Simulation summary

crystal & symmetry & case & method & remark & shortest Al–P bond in the dislocation core [Å] & largest Al–P bond distance in the core region [Å] & d_P-P (core) [Å] & d_Al-Al (core) [Å] \\
\hline
AlP & F-43m, No. 216 & screw-oriented perfect dislocation, Burgers vector 1/2⟨110⟩, line along ⟨110⟩, core structure: glide set, reconstructed with a double period, dipole array with cores 19 Å apart & r2SCAN & not checked against measurements & 2.32 & 2.50 & 2.31 & 2.75 \\